Computed values

r²SCAN+rVV10 gives the reaction MoO2Cl2 → MoO2Cl* + Cl* (dissociative adsorption) on bare InAs(110) (1.57 nm² cell) a d(Mo–As) at the TS (bond formed) of 2.51 Å, a d(Cl–In) at the TS (bond formed) of 2.52 Å, a transition-state interatomic distance of the Mo–Cl bond broken in the reaction of 3.09 Å and a lower bound on the imaginary frequency of the transition state of 69 1/cm.